First-principles data

Q: What does DFT-PBEsol give for intermetallic Ti$_4$CuAl in P4/mmm?
A: The density of states N(E) averaged over approximately E$_F$ ± 0.2 eV is 0.928 states/eV per atom.

Task: estimate the WC result for intermetallic HfPt$_3$Zn$_2$ in P4/mmm (with the lattice vectors of VPt$_3$Zn$_2$).
Answer: density of states N(E) averaged over approximately E$_F$ ± 0.2 eV 0.361 states/eV per atom